{"compound": "W(110) (clean surface)", "system": "Hf(NO3)4 adsorbed on a full inhibitor layer of butanethiol (bound by BuSH → C4H9S* + ½ H2; 6.1 per nm²), surface cell area 1.48 nm²", "method": "transition-state theory on r2SCAN+rVV10", "remark": "not checked against measurements; the adsorbed precursor is ionized, so this holds only at about one per cell; with estimated vibrations", "activation energy of non-dissociative desorption at 250 °C (Arrhenius) [eV]": 0.74, "log10 of the prefactor of molecular desorption in s⁻¹ at 250 °C": 17.7, "log10 of the rate constant for non-dissociative desorption in s⁻¹ at 150 °C": 8.8, "log10 of the rate constant for non-dissociative desorption in s⁻¹ at 250 °C": 10.5, "log10 of the rate constant for non-dissociative desorption in s⁻¹ at 350 °C": 11.7}
{"compound": "Ru(0001) (clean surface)", "system": "reaction HfCp(NMe2)3 → Hf(C5H5)(NMe2)2* + NMe2* (HfCp(NMe2)3 = (cyclopentadienyl)tris(dimethylamido)hafnium) at a full inhibitor layer of (dimethylamino)dimethyl(octyl)silane (bound by SiMe2(nOct)(NMe2) → SiC12H28N* + ½ H2; 1.9 per nm²), less one molecule per cell,, lateral cell area 1.57 nm², under 10 Pa of gas", "method": "transition-state theory on r2SCAN+rVV10", "remark": "not checked against measurements; the inhibitors move aside, over an unknown barrier; the reference layer relaxed to a lower form; with estimated vibrations", "base-10 logarithm of the Arrhenius A factor for reaction from the adsorbed precursor state in s⁻¹ at 250 °C": 8.4, "log10(k/s⁻¹) from the adsorbed state at 250 °C": -8.8}
{"compound": "a-HfO2 (6.7 OH/nm²)", "system": "reaction C6H15OSi* + H2O → C6H16OSi + OH* at a full inhibitor layer of butyl(dimethylamino)dimethylsilane (bound by SiMe2(nBu)(NMe2) + H* → SiC6H15* + C2H7N; 2.5 per nm²), lateral cell area 1.19 nm², under 10 Pa of gas", "method": "transition-state theory on ωB97M-V//r2SCAN+rVV10", "remark": "r2SCAN+rVV10 missed its lab check on layers' densities and losses; crowded by its periodic images; one patch of a glass that a learned potential made", "kB T² d ln k/dT for the reaction from the adsorbed state at 250 °C [eV]": 0.73, "log10(k/s⁻¹) from the adsorbed state at 250 °C": 6.1, "log10 of the reactive sticking probability at 250 °C": -4.9}
{"compound": "dried amorphous SiO2, with strained, exposed Si and 1.4 free OH per nm²", "system": "reaction Ru(EtCp)2 → RuC14H17* + H* (Ru(EtCp)2 = bis(ethylcyclopentadienyl)ruthenium) at a full inhibitor layer of (dimethylamino)trimethylsilane (bound by SiMe3(NMe2) → SiC3H9* + C2H6N*; 0.7 per nm²), 1.45 nm² cell, gas at 10 Pa", "method": "transition-state theory on optB88-vdW//r2SCAN+rVV10", "remark": "not checked against measurements; an unconfirmed saddle; one patch of a glass that a learned potential made; the product can fall back, so it assumes a further step that takes 1 s; the slab has a lower form; with estimated vibrations", "log10(r_net / s⁻¹) per site at 150 °C, competing reactions neglected": -14.7, "log10(r_net / s⁻¹) per site at 250 °C, competing reactions neglected": -14.1, "log10(r_net / s⁻¹) per site at 350 °C, competing reactions neglected": -14.4}
{"compound": "bare TiN(100) surface", "system": "reaction [C3H7O]* + MoO2Cl2 → Cl* + [C3H7O]MoO2Cl at a full inhibitor layer of isopropanol (bound by iPrOH → C3H7O* + ½ H2; 5.0 per nm²), lateral cell area 1.78 nm², under 10 Pa of gas", "method": "transition-state theory on r2SCAN+rVV10", "remark": "not checked against measurements; from a constrained structure, not a true saddle; the products lie above the transition state; the top may be a constrained point on the way into the layer; with estimated vibrations", "log10 of the reactive sticking probability at 400 °C": -6.0}
{"compound": "bare amorphous Al2O3", "system": "reaction [C6H6N]* + HfCl4 → Cl* + [C6H6N]HfCl3 at a full inhibitor layer of aniline (bound by aniline → C6H6N* + H*; 2.7 per nm²), less one molecule per cell,, 1.11 nm² cell", "method": "optB88-vdW//r2SCAN+rVV10", "remark": "not checked against measurements; from a constrained structure, not a true saddle; one patch of a glass that a learned potential made; the products lie above the transition state", "ETS − E(separated reactants) [eV]": -0.21}